## bare C54-TiSi2(001), full inhibitor layer of butanal (bound by butanal → C4H7O* + H*), 1.57 nm² cell, 3.8 molecules per nm²
r²SCAN+rVV10 results
remark: the slab has a lower form
mean length of the C-Ti bonds to the surface: 2.44 Å
mean length of the C-Si bonds to the surface: 2.03 Å
mean length of the O-Ti bonds to the surface: 1.96 Å
mean length of the O-Si bonds to the surface: 1.72 Å
mean Bader charge of a molecule's largest adsorbed fragment: -1.84 e
change in the cell's dipole moment from the uninhibited surface (positive if its positive end points outward): 0.07 e Å